First-principles data

PW91 predicts that a sheet of Bi2Br3I3 (+1.2% uniaxial strain in its plane, at right angles to a shortest lattice vector) (remark: doubtful) has a CBM depth below vacuum of 4.16 eV. PBE gives a sheet of Re2Se3S (+0.75% biaxial strain in its plane) (remark: doubtful) a CBM depth below vacuum of 3.93 eV. PBE gives a 2D form of SnS (tin monosulfide) a CBM depth below vacuum of 3.08 eV. PBE predicts that a sheet of H4MgCdO4 (+2% biaxial strain in its plane) has a CBM depth below vacuum of 1.48 eV. HSE06@PBE predicts that a 2D form of WTe2 (tungsten ditelluride) (remark: doubtful: the step to a band edge, which was taken from another method's bands, may not hold here) has a CBM depth below vacuum of 3.23 eV. HSE06@PBE predicts that a 2D form of ZrHfS2Se2 has a CBM depth below vacuum of 4.72 eV. r2SCAN predicts that a 2D form of TiNBr (titanium nitride bromide) has a CBM depth below vacuum of 5.72 eV. PBE predicts that a 2D form of WMoS2Se2 (+0.8% in-plane biaxial strain) has a CBM depth below vacuum of 3.99 eV.